First-principles data

crystal & symmetry & method & theoretical smallest valence-to-conduction band gap at the same k-point [eV] \\
\hline
Mg2CdHgZnS5 & Cm & HISS+SOC & 3.052 \\